cubic CsVN2 [Fd-3m] by Hartree-Fock -> computed min. direct gap 7.690 eV
orthorhombic Ag4InGaAl2S8 [Amm2] by DFT-r2SCAN -> computed min. direct gap 1.401 eV
monoclinic GeCl2Br2 [C2/c] by HSE06+D3 -> computed min. direct gap 4.856 eV
monoclinic Ga2Al3As5 [Cm] by DFT-HSE06 -> computed min. direct gap 2.212 eV
BaCaY4O8 [F-43m] by DFT-HSE06 -> computed min. direct gap 5.631 eV, isotropic shear modulus μ (Hill approximation) 42.24 GPa, Young's modulus E in the Hill approximation 112.9 GPa, C11 154.2 GPa, C12 95.86 GPa, C44 54.11 GPa
tetragonal RbKZrCl6 [I-4] by DFT-HSE06 -> computed min. direct gap 5.102 eV
Ga3Al2P2Sb3 [I-4m2] by mBJ -> computed min. direct gap 0.948 eV
monoclinic MgLi2SiS2Se2 [C2] by DFT-HSE06 -> computed min. direct gap 3.964 eV, harmonic mean of the directional hole effective masses 1.283 m_0